We ran PW91 on tetragonal VCo3 (space group I4/mmm) and found that its density of electronic states g(E) within roughly 0.4 eV on either side of the Fermi level is 1.181 states/eV per atom, its degree of spin polarisation around EF is -19.75 % and its largest atomic spin magnetic moment is 0.957 μ_B.
We ran revPBE on Ru2Ni2GeSi3 (space group Pm) (remark: doubtful: it includes the strain energy of another functional's geometry) and found that its E_f is -0.5 eV per atom.